compound & space group & system & method & energy of formation [eV per atom] \\
\hline
tetragonal NbMo$_{5}$Si$_{2}$ & P$\bar{4}$m2 & - & r2SCAN & -0.38 \\
LiH2AsO4 & C2/c & - & r2SCAN+D4 & -1.50 \\
monoclinic Cd$_{2}$SnGeN$_{4}$ & Pc & - & r2SCAN+rVV10 & -0.05 \\
triclinic AuHf$_{7}$O$_{16}$ & P1 & without spin polarization & r2SCAN & -3.25 \\
tetragonal Ba$_{4}$Sn$_{3}$O$_{10}$ & I4/mmm & - & HSE06 & -2.32 \\
orthorhombic CaNiMnO$_{4}$ & Pmc2$_{1}$ & - & r2SCAN+U & -2.15 \\
monoclinic Rh$_{2}$Au$_{3}$Zn$_{3}$ & P2$_{1}$/m & without spin polarization & r2SCAN & -0.28 \\
Hf8In4N5 & P-3m1 & - & r2SCAN & -1.25 \\
HfZrIr2Sb2 & P-4m2 & - & r2SCAN & -1.08 \\
Y4CuTe3 & Pm-3m & - & r2SCAN+rVV10 & -1.12 \\
rhombohedral Ge$_{2}$TeSe & R3m & - & r2SCAN & -0.13 \\
orthorhombic Sc$_{24}$GeTe$_{11}$S$_{24}$ & Pmmm & - & HSEsol & -1.87 \\
Fe4GaB4 & P-4m2 & - & r2SCAN & -0.19 \\
orthorhombic FeGaCrO$_{4}$ & Imma & - & r2SCAN+U & -2.08 \\
tetragonal Mg$_{2}$SnTe$_{4}$ & I$\bar{4}$ & - & r2SCAN+rVV10 & -0.63 \\
tetragonal HfNb$_{4}$C$_{5}$ & I4/mmm & - & PBEsol & -0.69 \\
CaNdAlO4 & Pnma & - & r2SCAN & -3.44 \\
tetragonal Cu$_{5}$Hg$_{2}$BeGe$_{2}$Te$_{10}$ & I$\bar{4}$2m & without spin polarization & r2SCAN & -0.15 \\
triclinic RbTmHfSe$_{4}$ & P$\bar{1}$ & - & r2SCAN+rVV10 & -1.83 \\
cubic Cs$_{6}$O$_{3}$Te$_{2}$ & Pm$\bar{3}$m & - & r2SCAN+rVV10 & -1.47 \\
tetragonal CaMg$_{3}$Se$_{4}$ & P4/mmm & - & r2SCAN+rVV10 & -1.65 \\
rhombohedral Bi$_{3}$Sb$_{2}$S$_{2}$ & R$\bar{3}$m & - & r2SCAN+rVV10 & -0.01 \\
triclinic La$_{3}$Ga$_{3}$Mo$_{2}$O$_{12}$ & P1 & - & r2SCAN & -2.55 \\
Zr2OsPd2Tl2 & I4/mmm & - & r2SCAN & -0.42 \\